Computed values

At the optB88-vdW//r2SCAN+rVV10 level, trimethylamine adsorbed on methylated amorphous SiO2 with 2.8 Si-CH3/nm² and 1.4 OH/nm² (model of SiOCH) (A = 1.45 nm² per cell) (remark: not checked against measurements; one patch of a glass that a learned potential made; the slab may have a lower form) shows an adsorption energy for molecular (undissociated) adsorption, negative if favorable of -0.92 eV.